Crystal & Space group & System & Theory & Relative coherence contribution to the lattice thermal conductivity at 300 K (BTE, machine-learned potential) [%] & Fraction of the scattering of heat-carrying phonons arising from four-phonon (4ph) processes at 300 K in a Boltzmann transport calculation with a machine learning interatomic potential (MLIP) [%] & Phonon mean free path at 50% cumulative lattice thermal conductivity at 300 K (BTE, machine-learning potential) [nm] & MLIP lattice thermal conductivity in the a direction at 300 K from the phonon BTE [W/m-K] & b-axis lattice thermal conductivity at 300 K (machine-learned interatomic potential, phonon BTE) [W/m-K] & Lattice contribution to the c-axis thermal conductivity at 300 K from Boltzmann transport theory with a machine learning potential (MLP) [W/m-K] \\
\hline
Ga$_2$NaCsSb$_8$ & Pmn2$_1$ & temperature: 300 & Boltzmann equation in PET-MAD, on a structure that the potential relaxed and DFT didn't & 39.83 & 24.8 & 2.8 & 0.52 & 0.21 & 0.20 \\
TaZn$_2$N$_3$ & Cmc2$_1$ & temperature: 300 & Boltzmann equation in PET-MAD, on a structure that the potential relaxed and DFT didn't & 0.68 & 6.7 & 138.2 & 25.06 & 28.03 & 30.18 \\
HgGe$_4$O$_2$N$_4$ & P-6 & temperature: 300 & Boltzmann equation in PET-MAD, on a structure that the potential relaxed and DFT didn't & 6.52 & 11.1 & 19.6 & 2.07 & 2.07 & 20.91 \\
GdGeRuO$_6$ & P312 & temperature: 300 & Boltzmann equation in PET-OMat, on a structure that the potential relaxed and DFT didn't & 3.95 & 5.1 & 27.8 & 6.23 & 6.23 & 5.38 \\